First-principles data

O2* → 2 O* on acac-precovered Ru(0001) (1.9 acac/nm²), 1.59 nm² cell, acac: acetylacetonate by optB88-vdW//rev-vdW-DF2 (remark: the same calculation in rev-vdW-DF2 missed its lab check on clean surfaces' barriers; no saddle, as the path falls straight to the products) → height of the proposed path's energy maximum above the individually adsorbed products 3.34 eV